Computed values

crystal  symmetry  case  method  result
CuAl3P2Se2  P-4m2, No. 115  under biaxial strain of +2% in the (001) plane  GGA-PBEsol  energy relative to the unstrained cell 5.218 meV/atom; mean in-plane stress, positive in tension 1.972 GPa
Nb5Si  Cmmm, No. 65  -  HSE  density of states within about 0.2 eV of the Fermi level 0.526 states/eV per atom
LiBaP  P4/nmm, No. 129  at the lattice parameters of LiBaAs  vdW-DF3-opt1  computed band gap 0.31 eV
Al4NAs2Sb  I-4, No. 82  -  r²SCAN  volume 20.2 Å³ per atom
Mg2ZnAs2  P3m1  -  mTASK  computed band gap 1.90 eV
Cu2CdSiSTe2Se  Cm, No. 8  shear strain of +1.2% between the [100] and [010] directions  r²SCAN  energy relative to the unstrained cell 0.173 meV/atom; shear stress 0.191 GPa
BaMgH2O2At2  Cm, No. 8  -  r2SCAN+rVV10  hole mass (harmonic mean over directions) 0.928 m_e
Na2BiInSe4  P2/m, No. 10  -  GGA-PBEsol  electron effective mass 0.16 electron masses